Fe2Ni3 (space group I4/mmm) by DFT-r2SCAN => bulk modulus B 200 GPa
monoclinic Sn4S5 (space group C2/m, monoclinic) by DFT-r2SCAN => bulk modulus B 18 GPa
VPd15Sn4 (space group P4/mmm) by DFT-r2SCAN => bulk modulus B 169 GPa
delafossite YCuO2 (space group R-3m) by DFT-r2SCAN => bulk modulus B 126 GPa
cubic LiPdGa2 (space group Fm-3m, cubic) by r²SCAN+rVV10 => bulk modulus B 106 GPa
hexagonal Ti2SiN (space group P6_3/mmc, hexagonal) by DFT-r2SCAN => bulk modulus B 194 GPa
rhombohedral NaCaBr3 (space group R-3, rhombohedral) by DFT-r2SCAN => bulk modulus B 21 GPa
Ruddlesden-Popper Ba2SnO4 by r²SCAN+rVV10 => bulk modulus B 115 GPa
ZnAlAsS (space group R3m) by DFT-r2SCAN => bulk modulus B 74 GPa
rock salt LuBi by DFT-r2SCAN => bulk modulus B 61 GPa
orthorhombic Fe3Ga2Si4 (space group Cmcm, orthorhombic) by DFT-r2SCAN => bulk modulus B 188 GPa
triclinic LiAlSi3O8 (space group P-1, triclinic) by DFT-r2SCAN => bulk modulus B 72 GPa
Ta3Cr3N (space group Fd-3m) by DFT-r2SCAN => bulk modulus B 257 GPa
CrRh4 (space group I4/m) by DFT-r2SCAN => bulk modulus B 236 GPa
BaMgSbF (space group P4/nmm) by DFT-r2SCAN => bulk modulus B 42 GPa
tetragonal Ruddlesden-Popper Sr3Hf2O7 (space group I4/mmm, tetragonal) by DFT-r2SCAN => bulk modulus B 146 GPa